Simulation summary

When beryllium oxide (space group No. 136) is calculated with HSE06+BSE, the binding energy of the lowest direct exciton is 0.934 eV, the onset of strong absorption (10 per μm) is 8.202 eV, the reflectance at 589 nm is 6.890 %, the refractive index at 589 nm is 1.712, the refractive index at 193 nm is 1.903 and the extinction coefficient at 193 nm is 0.000. Experimentally, BeO (wurtzite, P63mc) has an exciton binding energy of 175 meV and a refractive index of 1.73 (at 589 nm, 293 K).
We ran r2SCAN meta-GGA on AuIn (space group P63/mmc) and found that its lattice constant a is 4.282 Å, its lattice constant c is 5.635 Å, its density is 11.57 g/cm³, its mean distance to the nearest neighbour is 2.832 Å and its shortest distance between two atoms is 2.818 Å.
When Ca2 Cr1 Nb1 O6 (space group No. 14) is calculated with r2SCAN+rVV10 (remark: not the ground state), the largest spin moment on one atom is 2.507 μB.
When a neutral Pt vacancy in PtCu6 (space group R-3) (28-atom cell, Cu-rich) is calculated with HSE06 hybrid DFT (remark: doubtful: it includes the strain energy of another functional's geometry), the defect formation energy is 1.1 eV.
When a slab cut parallel to the (100) plane of C2 Ni1 Sc1 (thickness ≈ 8 Å) is calculated with HSE06 hybrid DFT, the theoretical band gap is 0.0 eV.
When ordered Zn$_{0.2}$Cd$_{0.8}$S$_{0.4}$Te$_{0.6}$ (space group No. 8) is calculated with HSE06 hybrid DFT, the energy of formation is -0.6 eV per atom.
When a neutral N-on-C antisite defect (next to 6 Mo) in C2 Cr1 Mo3 N2 (space group No. 156) (vs. pure elements, 32 atoms/cell) is calculated with HSE06 hybrid DFT (remark: doubtful: it includes the strain energy of another functional's geometry), the defect formation energy is -0.6 eV.
When a Hg-for-Ga substitution (12-fold site) in Ca3 Ga9 Zn2 (space group No. 12) (substitution level 1/18) is calculated with optB88-vdW, the density of states within about 0.4 eV of the Fermi level is 0.333 states/eV per atom.
When Ga substituting for Ti in rock-salt TiN (space group Fm-3m) (1 in 16) is calculated with PBEsol+DMFT, the largest lasting moment of a d shell in the paramagnet is 0.103 μB and the largest instantaneous moment of a d shell is 1.435 μB.
We ran r2SCAN meta-GGA on Al1 C4 Hf1 Ta2 (space group No. 1) and found that its density of states within about 0.4 eV of the Fermi level is 0.168 states/eV per atom.
When the (10$\bar{1}$0) surface of Cu1 Sc3 Si2 Zn3 (space group No. 189) (d$_{slab}$ = 11.1 Å) is calculated with r2SCAN meta-GGA, the work function is 3.4 eV.
We ran HSE06 hybrid DFT on the (110) surface of Mg2GeO4 (space group Pbam) (8.9 Å film) and found that its electron affinity is 2.9 eV.
When a neutral Cu-on-Ni antisite in Pt2NiCu5 (space group Pbam) (32-atom cell) is calculated with r2SCAN meta-GGA, the mean outward shift of the defect site's first shell of neighbours is 0.010 Å and the largest shift of a host atom is 0.017 Å.
When the (010) surface of PbCd2SeTe2 (space group Cm) (9.0 Å film) is calculated with HSE06 hybrid DFT, the theoretical band gap is 2.0 eV.
We ran N12 on Al5 Ga2 Sb7 (space group No. 160) (remark: doubtful: it includes the strain energy of another functional's geometry) and found that its energy of formation is 0.0 eV per atom.
When a H-for-O substitution (4-fold site) in orthorhombic cadmium stannate (substitution level 1/16) is calculated with HSE06 hybrid DFT, the theoretical widest gap near the Fermi level is 2.455 eV and the theoretical gap between filled and empty levels is 0.000 eV.